DFT results

- diffusion of the interstitial H along the Σ3 (112)[1-10] symmetric tilt grain boundary in rock-salt TiN: GGA-PBEsol (remark: not checked against measurements) defect formation energy at the boundary minus that of the same defect in bulk TiN -2.61 eV